DFT results

formula & symmetry & case & functional & remark & formation energy E$_f$ [eV] \\
\hline
NaAgGa2S4 & I-4 & neutral Ag-on-Ga antisite (site 1 of 2), 32-atom cell, from the pure elements & PBEsol & - & 3.53 \\
InAl4P4As & R3m & neutral As vacancy, 40-atom cell, from the pure elements & r2SCAN+D3(BJ)-ATM & - & 4.47 \\
BaTeSe & Imm2 & neutral Ba vacancy (next to 3 Se and 4 Te), 36-atom cell, from the pure elements & TM & doubtful: it includes the strain energy of another functional's geometry & 5.29 \\
ordered Mg$_{0.25}$Hg$_{0.75}$Se$_{0.5}$Te$_{0.5}$ & Pmm2 & neutral Te vacancy (V$_{\mathrm{Te}}$) (next to 2 Hg and 2 Mg), 32-atom supercell, referenced to the pure elements & PET-OMAD-S (machine-learned potential) & - & 1.71 \\